Simulation summary

MnCoB2 [P21/m] by GGA-PBEsol => volume 7.9 Å^3/atom
Ni2GeO4 [Fd-3m], -1.6% biaxial strain in the (001) plane by rigid-ion Morse (force field) => volume 10.0 Å^3/atom
ordered MgSn0.5Si0.5O3 [R3, No. 146] by SevenNet-0 (machine-learned potential) => volume 10.4 Å^3/atom
TaTiRu2 [P4/mmm], +1.5% biaxial strain in the (100) plane by DFT-LDA => volume 14.7 Å^3/atom
LiNbS3 [R3c], -1.5% biaxial strain in the (0001) plane by r²SCAN => volume 19.2 Å^3/atom
Zr2SnHfO6Te2 [Fmm2, No. 42] by r²SCAN => volume 19.4 Å^3/atom
VTa3O10 [Pm, No. 6], under 8 GPa by MACE-MPA-0+D3(BJ) (machine-learned potential) => volume 11.5 Å^3/atom
CuCo [Imma, No. 74] by GGA-PBEsol => volume 10.9 Å^3/atom
In4BrClI2 [Cm], at 1.5 GPa by PET-OMat-S (machine-learned potential) => volume 33.0 Å^3/atom
ordered CoGe0.25Si0.75 [R3, No. 146] by MACE-MPA-0 (machine-learned potential) => volume 11.1 Å^3/atom
PdFeB2 [Amm2, No. 38] by PET-OMat-S (machine-learned potential) => volume 9.3 Å^3/atom
B4NAsSb2 [R3m, No. 160] by DFT-LDA => volume 13.8 Å^3/atom